Formula, Symmetry, Method, Result
ZnPdTeO6, #163, GW (G0W0@r2SCAN), calculated VBM–CBM gap 3.27 eV
TiV3Se8, R-3m, r2SCAN+rVV10, bulk modulus B 38 GPa